Task: estimate the DFT (r2SCAN) result for Co₂SrZn₉ [No. 141].
Answer: main component Vzz of the EFG tensor at Sr 0.85 ×10²¹ V/m², quadrupole asymmetry parameter for strontium 0.00, size of the Sr NMR quadrupolar coupling CQ 6.29 MHz, highest NQR transition frequency for Sr 1.05 MHz, main component Vzz of the EFG tensor at Co 6.34 ×10²¹ V/m² and quadrupole asymmetry parameter for cobalt 0.72

Task: estimate the DFT (r2SCAN) result for Ge₄Ir₂Sr₃ [No. 12].
Answer: elastic stiffness C46 -1.0 GPa

Task: estimate the DFT (r2SCAN) result for Co₂FeTi₈ [No. 12].
Answer: ħω_p (intraband, unscreened) 2.37 eV, lowest of the three principal unscreened plasma energies 1.94 eV, position of the lowest plasmon resonance 16.47 eV, opaque-surface solar absorptance α_sol 42 %, visible light transmission (VLT) through a 10 nm film 15 % and spectral width of the hyperbolic regime 0.00 eV

Q: What does DFT (r2SCAN) give for L10 PdZn [No. 123]?
A: The absorption cross section per particle volume (C_abs/V) for a small sphere immersed in water, 400 to 700 nm is 25 μm²/μm³ and the absorption cross section per particle volume (C_abs/V) for a small sphere immersed in water, 700 to 1350 nm is 5.0 μm²/μm³.

Task: estimate the DFT (r2SCAN) result for La2NiGa10 [I4/mmm].
Answer: shear modulus 44.3 GPa, Young's modulus 112 GPa, Poisson ratio 0.27, crystal density 6.98 g cm⁻³, modulus of hydrostatic compression 81.1 GPa and universal anisotropy index (5G_V/GR + KV/KR − 6) 0.04

Q: What does r2SCAN+rVV10 give for GaPSnSr₂ [No. 11]?
A: The mean Bader effective charge QB of Sr is 1.42 e, the mean Bader effective charge QB of Ga is -0.10 e, the mean Bader effective charge QB of Sn is -1.12 e and the mean Bader effective charge QB of P is -1.62 e.

Task: estimate the r2SCAN+rVV10 result for Br₃RuY₃ [No. 11].
Answer: Y 4d orbital occupancy per atom 1.8, yttrium 4d band centre (filled states only, Fermi level at zero) -2.56 eV, Ru 4d orbital occupancy per atom 7.4, ruthenium 4d band centre (filled states only, Fermi level at zero) -2.10 eV, Br 4p orbital occupancy per atom 5.4 and bromine 4p band centre (filled states only, Fermi level at zero) -5.61 eV

Task: estimate the DFT (r2SCAN) result for Al₃C₃Ho [No. 194].
Answer: Pugh ratio (K/G) 1.14, vl 8.28 km/s, shear wave velocity 5.26 km/s, average sound velocity 5.79 km/s, TD 744 K and glass limit of κ_lat 2.0 W m-1 K-1

Q: What does r2SCAN+rVV10 give for K₂S₄TlU [No. 10]?
A: The largest sphere-integrated spin magnetisation is 1.20 μ_B.

Q: What does r2SCAN+rVV10 give for PoRa₂Se₂ [No. 139]?
A: The enthalpy of formation is -1.8 eV atom⁻¹.

Task: estimate the DFT (r2SCAN) result for Al₅Ba₅In [No. 187].
Answer: ρλ along the worst axis 41.6 ×10⁻¹⁶ Ω m² and spin polarisation of the current -1 %

Task: estimate the DFT (r2SCAN) result for CaPd₆Zr [No. 123].
Answer: size of the Zr NMR quadrupolar coupling CQ 2.00 MHz and highest NQR transition frequency for Zr 0.600 MHz

Task: estimate the r2SCAN+rVV10 result for C₁₈H₁₈O₂ [No. 2].
Answer: mean Bader effective charge QB of C 0.06 e, mean Bader effective charge QB of H 0.08 e and mean Bader effective charge QB of O -1.25 e

Q: What does DFT (r2SCAN) give for La2AgSn2 [P4/mbm]?
A: The optical dielectric constant (real part, 633 nm) is 4.9 and the imaginary dielectric function ε2(633 nm) is 18.

Q: What does r2SCAN+rVV10 give for Ba₂F₂MnTe₂ [No. 115]?
A: The Pugh ratio (K/G) is 2.01, the vl is 3.69 km/s, the shear wave velocity is 2.02 km/s, the average sound velocity is 2.25 km/s, the TD is 223 K and the glass limit of κ_lat is 0.48 W m-1 K-1.

Task: estimate the r2SCAN shifted to the HSE06 gap result for Ca₃O₆Te [No. 14].
Answer: static refractive index n(0) 1.82, ε_inf 3.30, real part of the complex refractive index at 589 nm 1.84, birefringence in the long-wavelength limit 0.017, 589 nm birefringence 0.018 and Abbe's number 51